Within evGW0@r2SCAN, KSeO2F (#11) (uniaxially strained by -0.8% along [100]) is found to have a calculated direct gap E_g,dir of 7.567 eV.
Within LDA, TaIrGe (#216) ((110)-plane biaxial strain: +2.4%) is found to have a calculated direct gap E_g,dir of 1.209 eV.